Calculated properties

NH3* → NH2* + H* on Ru(10-15) with 2.4 Me-amd per nm², 1.69 nm² cell, Me-amd: N,N'-dimethylacetamidinate by rev-vdW-DF2 (remark: not checked against measurements) -> reaction energy with each species adsorbed separately -0.45 eV
reaction Ti(cyclo[CCHCHCHCHCH])(C6H6)* → Ti(C6H6)* + cyclo[CCHCHCHCHCH]* on Si-terminated TiSi(210) (axes b < c < a) by r2SCAN+rVV10//rev-vdW-DF2 (remark: this method puts whole depositions too far uphill; an adsorbate's ring lies on the surface, and has nearly left its metal) -> reaction energy with each species adsorbed separately -0.05 eV
Ge(100)-(2×1), with one I on each dimer atom, etch step (*Ge)2(*GeI)GeI + Br(g) → (*Ge)2GeIBr + *GeI• (Br• breaking the Ge-Ge dimer bond), 1.28 nm² cell by rev-vdW-DF2//r2SCAN+rVV10 (remark: not checked against measurements; a ligand bridges two atoms, which the equation doesn't show; its electronic state is in doubt; without the halogen atom's spin-orbit coupling) -> reaction energy ΔE_r from the isolated reactants to the product -0.88 eV
reaction Al(C2H5)* + H* → Al* + C2H6* on Al-terminated D023-ZrAl3(110) by r2SCAN+rVV10//rev-vdW-DF2 (remark: this method puts whole depositions too far uphill) -> reaction energy with each species adsorbed separately 0.04 eV